Computed values

Ba2ScAsS3O3 [Fmm2, No. 42] by rVV10 (remark: doubtful: it includes the strain energy of another functional's geometry) → ΔH_mix relative to Ba2ScAsO6 (Fm-3m) and Ba2ScAsS6 (Fm-3m) 167.8 meV/atom
Ba2ScAsS5O [I4mm, No. 107] by rVV10 (remark: doubtful: it includes the strain energy of another functional's geometry) → ΔH_mix relative to Ba2ScAsO6 (Fm-3m) and Ba2ScAsS6 (Fm-3m) 33.79 meV/atom